DFT results

Task: estimate the optB88-vdW//r2SCAN+rVV10 result for the reaction pyridine → C5H5N* (in which the surface's Si-Si bond parts) on Si(100)-(2×1):H with one H per dimer atom (surface cell area 1.18 nm²) (remark: not checked against measurements).
Answer: reaction energy (from the separated reactants to the adsorbed products) -0.19 eV

Task: estimate the harmonic transition-state theory on optB88-vdW//rev-vdW-DF2 result for the reaction ScCp2Cl* → Sc(cyclo[CCHCHCHCH])CpCl* + H* on Al/Sc-terminated Al3Sc(111) (remark: the same calculation in rev-vdW-DF2 missed its lab check on barriers).
Answer: log10 of the forward rate constant in s⁻¹ (200 °C) 7.0, log10 of the forward rate constant in s⁻¹ (300 °C) 7.9, log10 of the forward rate constant in s⁻¹ (400 °C) 8.6, log10 of the backward rate constant in s⁻¹ (300 °C, per site at unit coverages) -0.2 and log10 of the reaction probability per collision from the gas (300 °C) 0.0

Task: estimate the r2SCAN+rVV10 result for Ti_i in 2H-tungsten(IV) selenide.
Answer: distance from the Ti atom to its nearest neighbour, Se (charge +1) 2.59 Å

Task: estimate the RPBE ΔSCF on r2SCAN+rVV10 geometries result for a surface Ti atom (bonded to 8 Si, and to S of the adsorbate; level with the adsorbate-free surface's top heavy atom) beside intact adsorbed MeSH on bare C54-TiSi2(001) (coverage 0.64 per nm²) (remark: its lab check passed, but had no case like this; the thin slab distorts; the surface is metastable, as it has a lower form; its calibration, in a metal, may not carry over).
Answer: core-level Ti 2p3/2 binding energy (from the Fermi level, calibrated to one measured line) 453.86 eV